## Sn_Ni substitutional defect at the coincidence interface between NiAl(110) and O-terminated SiO2(0001) (α-quartz), Ni replaced by a solute atom 1.1 Å from the interface, coverage one solute per 1.74 nm², 15 and 8 surface cells matched, relative rotation 30°, SiO2 strained 2.9% and 0.8%
DFT-r2SCAN results
remark: not checked against measurements; an idealized interface, with no sites tried inside the SiO2; the partner has distorted
segregation energy relative to a substitutional site in bulk NiAl (negative = favorable segregation): -2.79 eV

## substitutional Cl (for Al) at the NiAl(110)‖BLG coincidence interface, substitution at the most open Al site, coverage one solute per 1.04 nm², 9:20 surface-cell coincidence, twist 30°, graphene strained 0.8%/-1.2%
r2SCAN+rVV10 results
remark: not checked against measurements; an idealized interface, with no sites tried inside the graphene; the solute relaxes over 1 Å off that site
segregation energy relative to a substitutional site in bulk NiAl (negative = favorable segregation): -3.33 eV

## substitutional Mn at the Ni site of the Σ5 (210)[001] symmetric tilt grain boundary in CsCl-type NiAl, Ni substitutional site, 0.3 Å off the boundary plane, 1 solute/0.73 nm²
DFT-r2SCAN results
remark: not checked against measurements
segregation energy relative to a substitutional site in bulk NiAl (negative = favorable segregation): -0.54 eV

## Co substituting for Ni at the coincidence interface of NiAl(110) with Ta-terminated WC-type TaN(0001), one solute atom per 1.51 nm², matched at 13:20 surface cells, rotated by 16.1°, TaN strained by 1.5% and -0.6%
RPBE results
remark: not checked against measurements; an idealized interface, with no sites tried inside the TaN
segregation energy at the most stable site, relative to a substitutional site in bulk NiAl (negative = favorable segregation): -0.02 eV

## Mn substituting for Ni at the coincidence interface of NiAl(110) with bcc Ta(110), substituting on the most compressed Ni site, one solute atom per 0.70 nm², matched at 2:3 surface cells, rotated by 0°, Ta strained by 0.1% and 0.1%
DFT-r2SCAN results
remark: not checked against measurements; an idealized interface, with no sites tried inside the Ta
segregation energy relative to a substitutional site in bulk NiAl (negative = favorable segregation): -0.01 eV

## Cu-for-Al substitution at the NiAl(110)‖w-AlN(000-1) (N-terminated) coincidence interface, A = 0.93 nm² per solute, coincidence lattice of 8:11 surface meshes, azimuthal rotation 12.4°, AlN strained by 3.7% and -2.7%
RPBE results
remark: not checked against measurements; an idealized interface, with no sites tried inside the AlN
segregation energy at the most stable site, relative to a substitutional site in bulk NiAl (negative = favorable segregation): -0.29 eV